Computed values

rev-vdW-DF2 predicts that CH3CH2OH* → CH3CH2O* + H* on acac-precovered Rh(111) (1.9 acac/nm²) (1.57 nm² cell, acac: acetylacetonate) (remark: the barrier may be too high, as the path starts above the reactants' lowest state) has an O-H bond length in the transition state (breaking bond) of 1.53 Å, a modulus of the imaginary harmonic frequency of the transition structure on a rigid slab of 537 1/cm, a net charge on the adsorbate at the saddle point (Bader partitioning) of -0.27 e and a zero-point vibrational energy correction to the forward reaction barrier of -0.27 eV.